Computed values

Formula; System; Theory; ²⁷Al quadrupolar coupling constant [MHz]; Voronoi atomic spin population ρ [electrons]
wurtzite aluminium nitride; Re-for-Al substitution, charge +3, spin 1/2, about Cs symmetry, nucleus: Al with 4 N at 1.85 to 2.01 Å, 3.22 Å from the atom with the most spin, mean of 2 alike; PBEsol on HSE06 geometries; 11.5; 0.006
alpha-aluminum(III) oxide; C-for-O substitution adjacent to a Ge-for-Al substitution, charge +1, spin 1, about C1 symmetry, nucleus: Al with 5 O at 1.84 to 1.97 Å and 1 C at 1.98 Å, 1.98 Å from the atom with the most spin; r²SCAN on HSE06 geometries; -5.43; 0.040